amorphous InGaZnO4 quenched at 270 K/ps, O atom (bonded to 2 In and 1 Ga at 1.80 to 2.14 Å), pristine, quenched model 4 by DFT (r2SCAN) (remark: such values missed their lab check; a learned potential made the glass) => quadrupole coupling C_Q of ¹⁷O 5.60 MHz, field-gradient asymmetry η 0.13